| Compound | Case | Functional | Remark | Stable charge state at the Si VBM [e] | Equilibrium charge state at E<sub>F</sub> = E<sub>C</sub> in Si [e] |
|---|---|---|---|---|---|
| interstitial O near the interface of HfO2 on Si(001) | 0.6 Å into the Si from interface 2, the lower (001) face of Si against HfO2, bonded to 2 Si at charge +2, bonded to 2 Si at charge 0 | HISS | one site in one model; shallow levels aren't counted | 2 | 0.00 |